HSE gives Cu2ZnSiTeSe3 (Cm) a calculated band gap of 1.3 eV.
r²SCAN gives the (010) surface of HfTi5N5 (C2/m) a work function of 2.7 eV.
r²SCAN+rVV10 gives the (10-10) 2H-SiC surface a semilocal electron affinity of 3.25 eV and a semilocal ionisation energy of 5.85 eV. Measurements on SiC (6H, P63mc) find an electron affinity of 3.45 eV. Measurements on SiC (cubic, F-43m) find an ionisation energy of 7 eV (photoemission threshold).
HSE gives Mn2FeVN4 (manganese iron vanadium nitride) (P4/mmm, no. 123) a calculated band gap of 0.0 eV.
r²SCAN predicts that BaSc4SnSbTe4 (P2/m, no. 10) has a volume of 32 Å³/atom.
r²SCAN+rVV10 predicts that Ca3Sc8Ga3S16 (R-3m) has a shear modulus of 39 GPa and a Young's modulus of 93 GPa.
r²SCAN+rVV10 predicts that a (010) slab of BaTe (barium telluride) (Cmcm, no. 63) (remark: the crystal distorts in a learned potential) has a semilocal ionisation energy of 4.09 eV and a semilocal electron affinity of 2.58 eV. When BaTe (cubic, Fm-3m) is measured, the ionisation energy is 4.8 eV (298 K, photoelectric threshold) and the electron affinity is 1.43 eV (298 K).
a hydrogen-like model (on r²SCAN's band mass) gives Al replacing Mg in Mg4ZnO5 (magnesium zinc oxide) (Cmcm, no. 63) (remark: a hydrogen-like estimate) a defect's deepest level by HSE06, from the nearer band edge of 0.08 eV and a Al's donor level below the conduction-band bottom, by HSE06 of 0.08 eV.
r²SCAN predicts that the (211) BeZnSi2As4 surface (I-4, no. 82) has a surface energy of 1.0 J/m2.
HSE gives Ba4Sn3O10 (barium tin oxide) (I4/mmm, no. 139) a calculated band gap of 3.2 eV.
r²SCAN predicts that TaNbN2 (tantalum niobium nitride) (Pmm2, no. 25) has a formation energy of -1.3 eV/atom.
r²SCAN+rVV10 predicts that a (310) slab of Li-Ir-Bi compound LiIr4Bi12 (Im-3, no. 204) (remark: perhaps lowered by a distortion) has a surface energy of 1.0 J/m2.
r²SCAN+rVV10 predicts that the Pd-Pb-Bi compound Pd3Pb3Bi4 (I-43d, no. 220) has a density of 11.59 g/cm³, an energy above competing phases of 61 meV/atom, a cohesive energy of 3.43 eV/atom and a states at Fermi level of 0.58 per eV per atom.
r²SCAN+U gives CaCdMn11Al7Si11O44(AsO4) (P1, no. 1) a Young's modulus of 220 GPa.
r²SCAN+rVV10 gives Ca2TeSe (P6_3/mmc, no. 194) a formation energy of -2.1 eV/atom.
r²SCAN gives the Ni-Pt compound Ni4Pt3 (R-3m, no. 166) a net magnetic moment of 0.0 μB/atom.
r²SCAN predicts that Mg5Nb4O15 (magnesium niobium oxide) (P1, no. 1) has a net magnetic moment of 0.0 μB/atom.
HSE predicts that Al2CS (Pm, no. 6) has a calculated least direct gap of 2.63 eV.
band alignment in G0W0 (on r²SCAN's bands) predicts that a (110) slab of CdCl2 (cadmium chloride) (P4_2/mnm, no. 136) has an ionisation energy by G0W0 of 9.81 eV and an electron affinity by G0W0 at the most stable face of 4.92 eV.
B3LYP gives Zn8Be8Ge15OsN32 (P-4, no. 81) a net magnetic moment of 0.0 μB/atom.
r²SCAN predicts that a (21-31) slab of Zr-Fe-Pd compound Zr2Fe3Pd (R-3m, no. 166) has a surface energy of 2.3 J/m2.
r²SCAN+U predicts that CoMnO2 (cobalt manganese oxide) (R-3m, no. 166) has a calculated least direct gap of 2.55 eV.
GGA-PBEsol gives BaZnO2 (barium zinc oxide) (P3_121, no. 152) a bulk modulus of 93 GPa.
G₀W₀@r²SCAN predicts that Na3BO3 (P2_1/c, no. 14) has a calculated least direct gap by G0W0 with spin-orbit coupling of 6.74 eV and a calculated excess of the least direct gap over the band gap by G0W0 with spin-orbit coupling of 0.11 eV.